Calculated properties

We ran r2SCAN+rVV10//rev-vdW-DF2 on cyclic CH$_{2}$CH$_{2}$CH$_{2}$CH$_{2}$CH$_{2}$CH adsorbed on the Ir(100) surface (remark: the same calculation in rev-vdW-DF2 missed its lab check) and found that its reaction energy of formation from gaseous CH$_{4}$ and gaseous H$_{2}$ is 3.73 eV.
When NH$_{2}$(ads) on CO-precovered Rh(111) with a CO areal density of 9.9 × 10^14 cm⁻² (surface cell area 1.01 nm²) is calculated with r2SCAN+rVV10//rev-vdW-DF2 (remark: the same calculation in rev-vdW-DF2 missed its lab check on clean surfaces; the slab's lower magnetic state isn't used), the reaction energy of formation from gaseous NH$_{3}$ and gaseous H$_{2}$ is -0.30 eV and the coverage-induced change in adsorption energy from the clean surface (positive if weaker) is 0.27 eV.